DFT results

| Compound | Theory | Remark | Reaction energy for separately adsorbed reactants and products [eV] |
|---|---|---|---|
| reaction Ru(MeCp)* → Ru* + (MeCp)* on Ru(0001) | RPBE//rev-vdW-DF2 | this method puts whole depositions too far uphill | 0.73 |